Simulation summary

compound & symmetry & functional & highest polar longitudinal optical phonon frequency [1/cm] \\
\hline
tetragonal NiScON & P4/mmm, tetragonal & r²SCAN and PBEsol+U & 644 \\
rhombohedral Sr₃Sc₄O₉ & R3, rhombohedral & r2SCAN & 732 \\
monoclinic FeBr₂ & C2/m, monoclinic & r²SCAN+U+rVV10 and HSE06 & 241 \\
alpha-GaO(OH) & Pnma, orthorhombic & r2SCAN & 3243 \\
ReTe2 & P-1 & r²SCAN and r²SCAN+rVV10 & 251 \\
cubic CaCu₃Ti₄O₁₂ & Im3̄, cubic & r²SCAN and HSE06 & 784 \\
rhombohedral Ca₃Sb₂Te₂S₄ & R3̄m, rhombohedral & r²SCAN and r²SCAN+rVV10 & 335 \\
monoclinic Bi₃SbTe₆ & P2₁/m, monoclinic & r²SCAN and r²SCAN+rVV10 & 166 \\
Sr3Cr(BO3)3 & R-3 & r²SCAN+U and HSE06 & 1346 \\
monoclinic BiMnIn₂S₆ & P2₁/m, monoclinic & r²SCAN+rVV10 and PBEsol+U & 405 \\
monoclinic BaTeO₃ & P2₁/m, monoclinic & r2SCAN & 763 \\
V2OF5 & P1 & r²SCAN+U and HSE06 & 866 \\
Sr2HoNbO6 & P21/c & r2SCAN & 707 \\
monoclinic AgZnAsS₃ & Cc, monoclinic & r2SCAN & 392 \\
FeSb(PO4)2 & P21/m & r²SCAN+U+rVV10 and HSE06 & 1218 \\
tetragonal BaSrMg₂F₈ & I4̄, tetragonal & r2SCAN & 599 \\